{"formula": "loss of one Cl atom from adsorbed SiCl3 to the Cu(111) surface, leaving SiCl2* and Cl*", "xc": "rev-vdW-DF2", "Si-Cl bond length in the transition state (breaking bond) [angstrom]": 2.68, "magnitude of the imaginary vibrational wavenumber at the saddle point, slab kept rigid [cm⁻¹]": 87, "net atomic Bader charges summed over the adsorbate in the transition state [e]": -0.35, "E_ZPE(TS) − E_ZPE(IS) [eV]": -0.02}
{"formula": "gas-phase ion-pair formation e⁻ + BMe2F → BMeF⁺ + CH3⁻ + e⁻", "xc": "r2SCAN-D4//ωB97X-D3(BJ)", "remark": "not checked against measurements", "Eth (thermochemical, 0 K) [eV]": 11.36}